Calculated properties

formula  space group  system  theory  remark  result
Cs2HgGe2  C2/m  -  HSE06  -  computed least direct gap 0.65 eV
Tl2Nb2O7  Ima2, orthorhombic  -  r²SCAN  -  energy of formation -2.15 eV/atom
NbF4  I4/mmm, tetragonal  (001) surface  r2SCAN+rVV10  -  ionization energy 6.16 eV
TaNbN2  P-6, hexagonal  (10-10) surface  r²SCAN  -  surface energy 3.14 J/m2
chalcopyrite CuBS2  -  carriers: holes  a thermal average over PBEsol's bands (fitted to HSE06's, with spin-orbit coupling)  -  holes' conductivity mass on HSE06's bands 0.841 mₑ
CsYO2  P63/mmc, hexagonal  -  HSE06  -  computed least direct gap 4.52 eV
ZnRh2O4  Fd-3m  temperature: 900, bands: hse06, carriers: electrons, doping: 19  AMSET without the carriers' screening of phonons (r2SCAN's bands fitted to HSE06's, with spin-orbit coupling)  -  mobility of electrons at 900 K by AMSET 16 cm²/(V s); mobility of electrons at 900 K by AMSET along the second-best axis 16 cm²/(V s); share of polar phonons in the pure crystal's scattering of electrons at 900 K 94 %; rate at which polar phonons scatter electrons in the pure crystal at 900 K 155.0 per ps; mobility with 10¹⁹ electrons per cm³ at 900 K by AMSET 14 cm²/(V s); conductivity with 10¹⁹ electrons per cm³ at 900 K by AMSET 22 S/cm
AgSe  R-3m, rhombohedral  -  r²SCAN  -  net moment 0.00 μB/atom
P2O5  P4122, tetragonal  (001) surface  r²SCAN  -  surface energy 0.25 J/m2
Li6ScGaN4  I213, cubic  -  r²SCAN  -  energy of formation -0.86 eV/atom
Sc4SiB4S  P-6m2, hexagonal  (21-30) surface  r²SCAN  -  surface energy 1.60 J/m2
CaSb2O4  P42/mbc, tetragonal  -  r²SCAN  -  shear modulus 15 GPa; Young's modulus 39 GPa
Co2Mn10S7  P-4m2, tetragonal  -  r²SCAN  -  bulk modulus 68 GPa
Sn3AsTe2  P-3m1  -  r2SCAN+rVV10  -  bulk modulus 55 GPa
Cd2InAsS2  Cmc21  -  HSE06  -  computed least direct gap 0.62 eV; density 4.98 g/cm³
Sc4MgB4ON2  R3m  -  r²SCAN  -  volume 10.9 Å³/atom
GaVO4  Cmcm, orthorhombic  -  r²SCAN  -  volume 11.4 Å³/atom
Hf3TiNi4Ge4  P-43m, cubic  (111) surface, spin-unpolarized  r²SCAN  -  surface energy 2.12 J/m2
Bi2Te3·4H2O  Cm  -  optB86b-vdW  -  energy of formation -0.77 eV/atom
Ba6HgMn4O15  R32, rhombohedral  -  r2SCAN+U  -  volume 14.7 Å³/atom
MoN  Cmc21, orthorhombic  -  r²SCAN  -  net moment 0.00 μB/atom
Hf4CN3  P-3m1, trigonal  -  r²SCAN  -  energy of formation -1.59 eV/atom
La2Zn3Al5  P4mm  spin-orbit: if heavy  phonons alone in r2SCAN, at 300 K  -  phonon-limited resistivity at 300 K in r2SCAN, with any correction for spin-orbit coupling 22.93 μΩ cm; mean free path of electrons at 300 K in r2SCAN, with any correction for spin-orbit coupling 13.5 nm
Mg3MoAs2S2  P63/mmc, hexagonal  -  r²SCAN  -  electronic permittivity 11.67; lowest optical vibration 41 cm⁻¹; highest vibration at Γ, with the longitudinal shift 411 cm⁻¹; largest principal refractive index 3.72; mean Born charge of Mo -2.28 e
Mo2AsTe4  R-3m, rhombohedral  -  HSE06  -  computed least direct gap 1.40 eV
TiAuGa  F-43m, cubic  -  r²SCAN  -  shear modulus 52 GPa; Young's modulus 137 GPa
MgCdZn2Te4  I-42m, tetragonal  carriers: both  HSE06 with spin-orbit coupling where it matters, over all directions  -  mean electron mass 0.14 m_e
BeSiS3  C2221, orthorhombic  -  HSE06  -  computed band gap 3.68 eV
BeCl2  Cmce, orthorhombic  (011) surface  r2SCAN+rVV10  perhaps lowered by a distortion  surface energy 0.25 J/m2
Rh3Bi2S2  R-3m, rhombohedral  -  r²SCAN  -  volume 19.3 Å³/atom
PbBi8Se  Imm2, orthorhombic  -  r2SCAN+rVV10  -  width of the hyperbolic range of photon energy 0.00 eV; chroma C* 1; lightness L* 91; redness a* 0.00; yellowness b* 1; share of sunlight that a flat surface absorbs 25 %
In3TaS2  R3m, rhombohedral  -  r2SCAN+rVV10  -  shear modulus 15 GPa; Young's modulus 41 GPa